DFT results

bare Ru(0001), Ru atom (in C7H9Ru; bonded to 5 C, and to 3 Ru of the surface) of the adsorbed product of the step Ru(EtCp)2 → Ru(EtCp)* + EtCp*, coverage 0.99 per nm² | r2SCAN ΔSCF on r2SCAN+rVV10 geometries (remark: its lab check passed, but had no case like this; the product may have lower forms; less sure for a transition metal in a compound) | Ru 3d5/2 core-level binding energy relative to E<sub>F</sub> (calibrated against one experimental peak): 279.77 eV | Ru 3d5/2 binding energy shift relative to the substrate peak: -0.22 eV | initial-state contribution to the substrate-referenced ruthenium 3d5/2 binding-energy shift: -0.23 eV | final-state (screening) contribution to the Ru 3d5/2 binding energy shift from the substrate line: 0.01 eV
clean Cu(100), Ru atom (bonded to H and 6 C, and to 4 Cu of the surface) of intact adsorbed Ru(EtCp)2, coverage 0.99 per nm² | RPBE ΔSCF on r2SCAN+rVV10 geometries (remark: its lab check passed, but had no case like this; partly dissociated, with a bond stretched by over 18%; its calibration, in a metal, may not carry over; less sure for a transition metal in a compound) | Ru 3d5/2 core-level binding energy relative to E<sub>F</sub> (calibrated against one experimental peak): 279.61 eV